Computed values

* NbZrSi2 in P2_1/m: r2SCAN ρ(300 K) 32 μΩ cm
* Ru3Fe in C2/m: MACE-MPA-0 (machine-learned potential) (remark: not the ground state) bulk modulus K 245 GPa
* MgAgAuY in F-43m: revTPSS volume per atom 20 Å3/atom
* ordered Mg0.25Zn0.75Se0.5Te0.5 in P3m1: PBEsol heat of formation -0.6 eV per atom
* In5N2P2Sb in R3m: HSEsol volume per atom 22 Å3/atom
* Ir5Fe in Cmmm, +2.4% uniaxial deformation along [100], cell otherwise fixed: r2SCAN total magnetic moment per atom 0.0 μB/atom
* Ti4BN3 in Pm-3m: PBEsol mean density of states in a window of roughly ±0.2 eV centred on EF 0.357 states/eV per atom, arithmetic mean of the Voigt and Reuss shear moduli 187.4 GPa, E_VRH 456.9 GPa, elastic constant C11 558.8 GPa, elastic constant C12 126.6 GPa, elastic constant C44 170.4 GPa
* CaLaAsTe in R3m: PET-OMAD-S (machine-learned potential) volume per atom 30 Å3/atom
* GaPt2Ti3 in P4/mmm: PBEsol bulk modulus K 180 GPa
* ordered AgAlS0.5Te0.5Se in C2, ε_biax = -0.5% in the (001) plane: r2SCAN minimum optical phonon frequency ω_min at the Γ point (imaginary modes negative) 29.51 cm^-1, mean clamped-ion dielectric constant 6.300, long-wavelength index of refraction (isotropic average) 2.510
* PdRuP in P4/nmm, lattice fixed to that of CoPdP: r2SCAN mean density of states in a window of roughly ±0.2 eV centred on EF 0.652 states/eV per atom, directionally averaged bare plasma frequency 4.995 eV, unscreened plasma energy in the basal plane 5.587 eV, Drude ħω_p (c-axis component) 3.526 eV, mean ρ0 × λ over crystal directions 8.986 10⁻¹⁶ Ω m², ρλ figure of merit for basal-plane transport 7.495 10⁻¹⁶ Ω m²
* ReB2-type RuB2, +1% axial strain in the [0001] direction: r2SCAN minimum optical phonon frequency ω_min at the Γ point (imaginary modes negative) 176.4 cm^-1